DFT results

compound & space group & method & shear modulus [GPa] & Young's modulus [GPa] \\
\hline
LiNbAs₂O₈ & C2/m & r²SCAN+rVV10 & 36 & 83.3 \\